First-principles data

IrAg2CuAl4 (P3m1) by vdW-DF-C09 -> formation energy -0.3 eV per atom